Simulation summary

r2SCAN run on wurtzite MgO (P63mc), at 300 K finished: lattice thermal conductivity within one 100 nm grain (a) = 53 W/(m K), lattice thermal conductivity within one 100 nm grain (b) = 53 W/(m K), lattice thermal conductivity within one 100 nm grain (c) = 76 W/(m K)
r2SCAN run on Gd2HfO5 (C2/c), at 600 K finished: lattice thermal conductivity within one 100 nm grain (a) = 1.4 W/(m K), lattice thermal conductivity within one 100 nm grain (b) = 1.3 W/(m K), lattice thermal conductivity within one 100 nm grain (c) = 1.2 W/(m K)